Calculated properties

1. aqueous reaction HF + H7F2N3Si3 (SMILES F[Si]1(F)N[SiH2]N[SiH2]N1) → SiF3(NHSiH2NHSiH2NH2), in pure water, 1 M undissociated molecules, continuum solvation only: LC-ωPBE-D3(BJ)/SMD//B3LYP-D4 (remark: checked against only a few measurements; the continuum hydrates HF too weakly) ΔrG(25 °C) -34.9 kJ mol⁻¹
2. interstitial C at the coincidence interface of Al3Sc(111) with N-terminated TiN(111), one solute atom per 0.87 nm², matched at 1:4 surface cells, rotated by 0°, TiN strained by -3.4% and -3.4%: GGA-PBEsol (remark: not checked against measurements; an idealized interface, with no sites tried inside the TiN) interstitial segregation energy from bulk Al₃Sc at the lowest-energy segregation site (negative if exothermic) 0.11 eV
3. gas-phase reaction NiBr2 → NiBr + Br: ωB97M-V//PBE0-D3(BJ) bond dissociation enthalpy, ΔH_298 286.6 kJ mol⁻¹, reaction Gibbs free energy at 298 K and 1 bar 250 kJ mol⁻¹, reaction Gibbs free energy at 500 K and 1 bar 223 kJ mol⁻¹, reaction Gibbs free energy at 700 K and 1 bar 196 kJ mol⁻¹
4. an isolated pair of neutral Cl and Ag atoms, lowest electronic state found, spin-unrestricted: scalar-relativistic r2SCAN ⟨S²⟩ at 1.2 Å 0.00, ⟨S²⟩ at 1.3 Å 0.00, ⟨S²⟩ at 1.4 Å 0.00, ⟨S²⟩ at 1.5 Å 0.00, ⟨S²⟩ at 1.6 Å 0.00, ⟨S²⟩ at 1.8 Å 0.00
5. the reaction Ta(N(CH3)2)3(NH3)* → Ta(HN(CH3)2)(N(CH3)2)2(NH2)* on N-terminated ε-TaN(10-11): rev-vdW-DF2 (remark: this method missed its lab check) ETS − EIS, with the adsorbed reactant as initial state 0.83 eV
6. CHCHCHCHCHC adsorbed on N/Ti-terminated TiN(100): RPBE//rev-vdW-DF2 (remark: the same calculation in rev-vdW-DF2 missed its lab check) ΔE_form (ref. CH₄(g) and H₂(g)) 10.38 eV
7. bulk La2O3 in P-3m1, etch reaction 1/2 La2O3(s) + 3 HCOOH(g) → La(HCOO)3(g) + 1.5 H2O(g): r2SCAN+rVV10 ΔE_rxn per atom removed (overall reaction) 0.16 eV
8. amorphous Ga-Zn oxide (Ga:Zn = 5:1), O atom (bonded to 3 Ga at 1.87 to 1.89 Å), defect-free, quenched sample 1: HSE06 on r2SCAN geometries (remark: such values missed their lab check; a learned potential made the glass) C_Q(¹⁷O) 6.50 MHz
9. hcp Ru (101̄1)[12̄10] symmetric tilt grain boundary containing F, Γ = 1/0.66 atoms/nm²: r2SCAN meta-GGA (remark: not checked against measurements) segregation energy to the free surface, referenced to a substitutional solute in bulk Ru, most favourable site on either fracture surface (negative favours segregation) -5.21 eV
10. Rh interstitial in a-HfO₂, charge state q = +1, arithmetic mean over cells: r2SCAN meta-GGA (remark: a learned potential made the glass; an electronic state is unsure) Bader charge on the rhodium (Rh) atom at the migration transition state 0.47 e, M_tot (migration transition state) 0.5 μ_B, nearest-neighbor distance of Rh at the transition state of migration 1.98 angstrom, elastic strain energy of the glass network at the migration transition state 2.33 eV
11. OH-terminated α-cristobalite SiO₂(101), 4.9 single SiOH/nm², reaction O-MoCl4* + H2S → O-MoCl3(SH)* + HCl (co-reactant's ligand exchange; following O-H* + MoCl5 → O-MoCl4* + HCl; the grafted Mo is bonded to one O of the surface), A = 1.63 nm² per surface cell: r2SCAN+rVV10 bond distance of the new Mo-S bond in the product state 2.31 angstrom, bond distance of the new H-O bond in the product state 0.96 angstrom
12. Al monomer at an A step, the kind with square microfacets, on Al(111): transition-state theory on r2SCAN+rVV10 (remark: this method missed its lab check on barriers) jump rate per path over the step edge to the lower terrace at 25 °C 210000 s⁻¹, jump rate per path over the step edge to the lower terrace at 100 °C 6.3e+06 s⁻¹, jump rate per path over the step edge to the lower terrace at 250 °C 3e+08 s⁻¹, jump rate per path over the step edge to the lower terrace at 400 °C 2.5e+09 s⁻¹
13. amorphous indium gallium zinc oxide with an atomic ratio of In:Ga:Zn = 4:2:3, Zn atom (bonded to 4 O at 1.94 to 2.08 Å), quenched, defect-free, sample ID 6: r2SCAN meta-GGA (remark: such values missed their lab check; a learned potential made the glass) ⁶⁷Zn quadrupole coupling constant (C_Q) -20.8 MHz, quadrupolar asymmetry parameter ηQ 0.19
14. gas-phase reaction AlH2(EtCp) → AlH(EtCp) + H: a collision-limit estimate on CCSD(T)//PBE0-D3(BJ) with Lindemann falloff (remark: not checked against measurements) log10 of the upper limit to the rate constant in s⁻¹ at 300 °C in 100 Pa of N₂ -14.0
15. amorphous ternary oxide containing gallium and zinc in a mole ratio of 1 to 2, Ga atom (with a share of the trapped electrons; neighbours O at 1.82, 1.96 and 1.97 Å; nearest metal Ga at 2.42 Å; 1.64 Å from the defect) at an O vacancy (charge 0; the missing O was bonded to 2 Ga and 2 Zn; nearest metals Ga at 1.6 Å, Ga at 1.7 Å, Zn at 2.6 Å, Zn at 2.8 Å and Zn at 3.3 Å): r2SCAN meta-GGA (remark: such values missed their lab check; a learned potential made the glass; includes a lasting rearrangement of the glass; the sign means little, as η is near 1) quadrupole interaction constant C_Q of the ⁷¹Ga nucleus -19.7 MHz, quadrupolar asymmetry parameter ηQ 0.95
16. substitutional vanadium (V_W) in free-standing ML 2H-WS₂ at 4% tensile biaxial strain: dielectric-dependent range-separated hybrid r2SCAN (remark: depends on the cell's size; such values missed their lab check) (+/0) charge transition level above the VBM 0.00 eV, (+/0) charge transition level below the CBM 1.91 eV, charge-state transition energy E(+1/0) on the absolute vacuum scale -6.17 eV
17. the gas-phase dissociative ionization e⁻ + AlH(NMe2)2 → Al(NMe2)2⁺ + H + 2 e⁻: ωB97M-V//ωB97X-D3(BJ) (remark: not checked against measurements) thermochemical reaction threshold ΔE(0 K) 9.95 eV
18. amorphous InGaZnO4, O atom (bonded to 1 In and 2 Ga; 3.51 Å from the defect) at an O vacancy holding one H (charge +1; as H on metal; the missing O was bonded to 1 In, 1 Ga and 2 Zn; nearest metals Ga at 1.9 Å, In at 2.3 Å, Zn at 2.6 Å, Zn at 3.1 Å and In at 3.6 Å): r2SCAN meta-GGA (remark: not checked against measurements; a learned potential made the glass; includes a lasting rearrangement of the glass; without the cell's charged background, about 0.2 eV higher per unit of positive charge; with the core hole its sign may differ) initial-state O 1s core-level binding energy shift relative to the O average in the defect-free film -0.21 eV, ΔEB(O 1s, initial state) with respect to the same site in the defect-free cell -0.05 eV
19. gas-phase dissociative electron attachment e⁻ + B(tBu)Cl2 → BCl2 + tBu⁻: ωB97M-V//ωB97X-D3(BJ) (remark: not checked against measurements) thermochemical reaction threshold ΔE(0 K) 4.33 eV
20. loss of one Cl atom from adsorbed SiBr₂Cl₂ to the surface, forming SiBr₂Cl* and Cl*, on Si-terminated TiSi₂ (C54) (111): RPBE//rev-vdW-DF2 (remark: the reactant is unbound in this method, so this means little) ETS − EIS, with the adsorbed reactant as initial state 0.82 eV
21. cyclo[C(CF3)CHC(CF3)OSiHO] adsorbed on Ir(211): optB88-vdW//rev-vdW-DF2 (remark: the same calculation in rev-vdW-DF2 missed its lab check) E_f vs. HF(g), CH₄(g), H₂O(g), SiH₄(g) and H₂(g) 4.62 eV
22. interstitial O atom in the vicinity of the a-Al₂O₃/a-InGaZnO₄ interface, 1.5 Å from interface 1 in a-InGaZnO₄, bonded to 1 O for q = +2 and to 1 Al + 1 Ga for q = -2: HSE06 hybrid DFT (remark: one site in one model) total spin magnetic moment (q = 0) 0.00 μ_B, nearest-neighbour distance of the O atom (O–O), q = 0 1.445 angstrom, IAO charge of the O atom, charge state 0 -0.45 e
23. isolated system of one neutral chlorine atom and one neutral antimony atom, head-on approach along the lowest potential curve found, at the stated c.m. energy: scalar-relativistic PBE0 (remark: not checked against measurements) distance of closest approach r0 at E = 1 eV 1.824 angstrom, distance of closest approach r0 at E = 3 eV 1.751 angstrom, distance of closest approach r0 at E = 10 eV 1.598 angstrom, distance of closest approach r0 at E = 30 eV 1.387 angstrom, distance of closest approach r0 at E = 100 eV 1.096 angstrom, distance of closest approach r0 at E = 300 eV 0.827 angstrom
24. the gas-phase ligand exchange MoI4 + SiH2Cl2 → MoClI3 + SiH2ClI: transition-state theory with Eckart tunneling on ωB97M-V//ωB97X-D3(BJ) (remark: not checked against measurements) log10 of the bimolecular rate constant in cm³/(molecule·s) at 100 °C (high-pressure limit) -26.8, log10 of the bimolecular rate constant in cm³/(molecule·s) at 200 °C (high-pressure limit) -24.2, log10 of the bimolecular rate constant in cm³/(molecule·s) at 300 °C (high-pressure limit) -22.5, log10 of the bimolecular rate constant in cm³/(molecule·s) at 400 °C (high-pressure limit) -21.2